Calculated properties

formula, space group, system, theory, remark, result
titanium(III) nitride, Fm3̄m, "Heᵢ center, lowest-energy site, He coordinated by 4 N and 4 Ti, relative to He gas", r2SCAN+rVV10 on rescaled r2SCAN geometries, not checked against measurements, dissolution energy neglecting zero-point vibrations 5.05 eV; ZPE-corrected solution energy (ZPE from r2SCAN) 5.20 eV
isolated Al atom dissolved in compacted a-SiO₂, -, "q = +2, midgap Fermi level, mean over the most stable site in each supercell", r2SCAN+rVV10 on r2SCAN geometries, not checked against measurements; the glass is a bond-switching model, E_sol (ref. bulk Al) 2.12 eV; dissolution energy with respect to a free Al atom -1.62 eV
an extra W atom in amorphous TaN, -, "relaxed from the largest voids, mean over sites", r2SCAN, not checked against measurements; a learned potential made the glass; the glass settled further at some sites, E_sol (ref. bulk W) 1.32 eV
one additional Mo atom in an H-free amorphous SiOC network with 9% C, -, "charge 0 e, most stable site in each amorphous cell, cell-averaged", r2SCAN, not checked against measurements; the glass is a bond-switching model, E_sol (ref. bulk Mo) 3.51 eV; dissolution energy with respect to a free Mo atom -2.10 eV
cobalt metal, P6₃/mmc, "Oᵢ center, FM, ground-state site, O–Co CN = 6, μ_O from H₂O less the released H₂", RPBE, this method missed its lab check on heats of solution, dissolution energy neglecting zero-point vibrations 2.63 eV; zero-point-corrected energy of solution ΔE_sol 2.42 eV
copper, Fm3̄m, Ni_Cu center, optB86b-vdW on r2SCAN geometries, not checked against measurements, "dissolution energy of Ni, referenced to bulk Ni -0.02 eV"
a-Si:H with 10 at.% H (H₁₂Si₁₀₈ model), -, "one NH3 molecule, lowest-energy site in one cell, centered 2.58 Å from the nearest atom of the pristine glass, shortest H–H contact 1.88 Å", r2SCAN+rVV10, not checked against measurements; a learned potential made the glass; bonds of the glass change, "solution energy (relative to the free gas, negative if bound) -1.16 eV; zero-point energy correction to the solution energy 0.12 eV"
hydrogenated amorphous silicon carbide (SiC:H) with 42% H (modelled as Si40C44H60), -, "one NH3 molecule, at one cell's lowest site, centred 1.76 Å from the nearest atom of the undisturbed glass, closest contact H to H 1.82 Å", r2SCAN+rVV10, not checked against measurements; the glass is a bond-switching model, "solution energy (relative to the free gas, negative if bound) -0.41 eV; zero-point energy correction to the solution energy 0.16 eV"